Compound & System & Method & Remark & Result \\
\hline
exchange reaction NbH3F2(g) + SiH4(g) → NbH4F(g) + SiH3F(g) & - & r²SCAN-D4//ωB97X-D3(BJ) & not checked against measurements & reaction enthalpy at 298 K 116.1 kJ/mol \\
amorphous InGaZnO_x (In/Ga/Zn molar ratio 5/1/6) & O atom (bonded to 4 Zn at 1.90 to 2.05 Å), pristine, quenched model 6 & r²SCAN with semicore states & such values missed their lab check; a learned potential made the glass; the sign means little, as η is near 1 & quadrupole coupling C_Q of ¹⁷O 3.01 MHz \\